DFT results

Q: What does r2SCAN+rVV10 give for the cubic FeNi3 (111)/rhombohedral boron (10-11) interface?
A: The shortest interfacial contact distance is 2.04 Å and the dipole-induced potential shift at the interface is 0.28 eV.

Task: estimate the r2SCAN+rVV10 result for the hexagonal niobium nitride (10-11)/rhombohedral molybdenum disulfide (0001) interface.
Answer: shortest interfacial contact distance 2.45 Å and dipole-induced potential shift at the interface -1.29 eV